Calculated properties

Calculations on the gas-phase dissociative electron attachment e⁻ + MoCl5(OH) → MoCl4(OH) + Cl⁻ with r2SCAN-D4//ωB97X-D3(BJ) (remark: not checked against measurements) yield a thermochemical threshold energy at 0 K of -1.93 eV.
Calculations on ZnO (wurtzite), Li content 8.33% and B content 8.33% of cation sites (σ = 0, single SQS configuration, Zn40Li4B4O48) with r2SCAN+rVV10 yield a volume per cation site of 22.42 Å³, a c/a ratio of 1.595 and a mean internal parameter u of 0.3757.